Simulation summary

compound	symmetry	system	functional	remark	principal ¹⁷O hyperfine value (smallest in size) [MHz]	principal ¹⁷O hyperfine value (middle in size) [MHz]	principal ¹⁷O hyperfine value (largest in size) [MHz]	core-polarization part of the isotropic ¹⁷O hyperfine coupling [MHz]
anatase (titania)	-	aluminum replacing titanium (Al_Ti), charge 0, spin 1/2, about Cs symmetry, nucleus: O with 2 Ti at 1.88 to 2.00 Å and 1 Al at 1.89 Å, 2.65 Å from the atom with the most spin, mean of 2 alike	hybrid DFT (HSE06)	a lower, rearranged state exists	-2.62	-2.78	-20.8	4.89
α-quartz SiO2	P3221	interstitial Cu, charge +2, spin 1/2, about C1 symmetry, nucleus: O with 2 Si at 1.65 to 1.67 Å and 1 Cu at 2.26 Å, 2.26 Å from the atom with the most spin	hybrid DFT (HSE06)	-	-12.7	-12.7	-32.4	4.71
monoclinic hafnia	P2₁/c, No. 14	molybdenum replacing hafnium (Mo_Hf), charge +1, spin 1/2, about C1 symmetry, nucleus: O with 1 Mo at 2.09 Å and 3 Hf at 2.19 to 2.30 Å, 2.09 Å from the atom with the most spin	hybrid DFT (HSE06)	-	4.70	7.26	-10.7	2.24
zircon-type hafnium orthosilicate	-	missing silicon atom (v_Si), charge -1, spin 1/2, about C1 symmetry, nucleus: O with 2 Hf at 1.95 to 1.96 Å, 2.49 Å from the atom with the most spin	hybrid DFT (HSE06)	-	-13.1	-13.3	-30.6	4.41